DFT results

1T-TiSe2 (space group P-3m1) by DFT-PBE (remark: doubtful: it includes the strain energy of another functional's geometry) → formation enthalpy -1.11 eV per atom
alpha-PbO2-type SnO2 (space group Pbcn) by DFT (r2SCAN) → lowest ω_opt(Γ) (< 0 if imaginary) 145.0 cm-1